Within transition-state theory on HSE06-D3(BJ)//r2SCAN+rVV10, the reaction HfCl4 → HfCl3* + Cl* at a full inhibitor layer of 1-hexyne (bound by BuCCH + OH* → C6H9* + H2O; 5.0 per nm²), less one molecule per cell, on amorphous HfO2 with 6.7 OH per 100 Å² of surface (lateral cell area 1.19 nm², under 10 Pa of gas) (remark: not checked against measurements; from a constrained structure, not a true saddle; one patch of a glass that a learned potential made; the top may be a constrained point on the way into the layer; with estimated vibrations) is found to have a log10 of the first-order rate constant for reaction of the adsorbed species, in s⁻¹, at 250 °C of 8.5.
Within ωB97M-V//r2SCAN+rVV10, tetrakis(dimethylamido)hafnium adsorbed on a full inhibitor layer of octylphosphonic acid (bound by OctPO3H2 + OH* → PC8H18O3* + H2O; 4.1 per nm²) on amorphous SiO2 with 4.1 OH per nm² (1.45 nm² cell) (remark: not checked against measurements; one patch of a glass that a learned potential made; the slab has a lower form) is found to have a non-dissociative adsorption energy (negative if bound) of -0.96 eV.
The reaction C2H2N3* + H2O → triazole + OH* at a full inhibitor layer of 1,2,4-triazole (bound by triazole + NH2* → C2H2N3* + NH3; 3.4 per nm²) on amorphous Si3N4, surface groups: 4.3 NH2/nm² + 4.3 NH/nm² (lateral cell area 1.16 nm², under 10 Pa of gas) was studied in transition-state theory on optB88-vdW//r2SCAN+rVV10 (remark: r2SCAN+rVV10 missed its lab check on layers' densities and losses; its edge-sharing tetrahedra may be unusually reactive; one patch of a glass that a learned potential made; the slab has a lower form), where its activation energy from the local Arrhenius slope for gaseous product desorption at 250 °C equals 1.01 eV and its log10 of the desorption rate constant of the gaseous product in s⁻¹ at 250 °C equals 7.0.
The reaction AlCl3 → AlCl2* + Cl* at a full inhibitor layer of (dimethylamino)trimethylsilane (bound by SiMe3(NMe2) → SiC5H14N* + ½ H2; 2.0 per nm²) on clean molybdenum (110) surface (lateral cell area 1.54 nm², under 10 Pa of gas) was studied in transition-state theory on rev-vdW-DF2//r2SCAN+rVV10 (remark: not checked against measurements; a higher saddle may lie on the way; other bonds change too; the inhibitors move aside, over an unknown barrier; with estimated vibrations), where its log10(k_rev/s⁻¹) at 250 °C equals 6.2.
Within r2SCAN+rVV10, the reaction Si(OH)(OtBu)3 → Si(OH)(OtBu)2* + OtBu* (Si(OH)(OtBu)3 = tris(tert-butoxy)(hydroxy)silane) at a full inhibitor layer of (dimethylamino)trimethylsilane (bound by SiMe3(NMe2) → SiC5H14N* + ½ H2; 2.0 per nm²), less one molecule per cell, on clean tungsten (110) surface (surface cell area 1.48 nm²) (remark: not checked against measurements; an unconfirmed saddle) is found to have an apparent activation energy relative to the separated reactants of 0.77 eV, a ΔE‡ (from the adsorbed state) of 2.19 eV and a change in transition-state energy due to the inhibitor (inhibited − uninhibited, most favorable site on each) of 2.64 eV.
Within rev-vdW-DF2//r2SCAN+rVV10, the reaction [C6H6N]* + TiBr4 → Br* + [C6H6N]TiBr3 at a full inhibitor layer of aniline (bound by aniline → C6H6N* + ½ H2; 5.4 per nm²), less one molecule per cell, on clean copper (111) surface (surface cell area 1.48 nm²) (remark: not checked against measurements) is found to have an energy of the separated products relative to the separated reactants of -0.72 eV.
The reaction MoOCl4 → MoCl4* + O* on clean ruthenium (10-10) surface (surface cell area 0.92 nm²) was studied in r2SCAN+rVV10 (remark: r2SCAN+rVV10's magnetism here may be an artefact), where its atoms-in-molecules (AIM) charge of the reacting Mo atom at the transition state equals 1.42 e and its atoms-in-molecules (AIM) charge of the reacting O atom at the transition state equals -0.94 e.
The reaction Co(CO)3(NO) → Co(CO)3* + NO* on pristine TiN(100) (surface cell area 1.16 nm²) was studied in rev-vdW-DF2//r2SCAN+rVV10 (remark: r2SCAN+rVV10 missed its lab check on barriers; its electronic state is in doubt; the adsorbed molecule has a nearly broken bond; the saddle may be that of another motion), where its ΔE‡ (from the adsorbed state) equals 1.18 eV.
Within transition-state theory on r2SCAN+rVV10, H2 adsorbed on amorphous MoO3 with 4.1 OH per nm² (a model of molybdenum's native oxide), carrying the product of O-H* + Ru(acac)3 → O-Ru(acac)2* + Hacac (lateral cell area 1.46 nm², under 10 Pa of gas) (remark: not checked against measurements; one patch of a glass that a learned potential made; the precursor's own reaction is doubtful) is found to have a log10 θ_eq of the intact molecule at 250 °C, neglecting reactions of -7.4.
The reaction butanal → C4H7O* + H* (by C-H scission, on the surface's metal atoms) on bare cubic TaN(100), distorted (1.54 nm² cell) was studied in r2SCAN+rVV10 (remark: not checked against measurements; a structure isn't fully relaxed; the ideal slab's distortion is peculiar to this cell), where its E(adsorbed products) − E(separated reactants) equals -2.38 eV.
Within HSE06-D3(BJ)//r2SCAN+rVV10, the reaction C2H5O* + H2O → EtOH + OH* at a full inhibitor layer of ethanol (bound by EtOH + OH* → C2H5O* + H2O; 5.7 per nm²) on wurtzite CoO(0001) with 5.7 bridging OH per nm² (a model of cobalt's native oxide) (1.40 nm² cell) (remark: r2SCAN+rVV10 missed its lab check on layers' densities and losses; includes a rearrangement of the surface; the reference surface relaxed to a lower form) is found to have a ΔE‡ (from the adsorbed state) of 0.62 eV.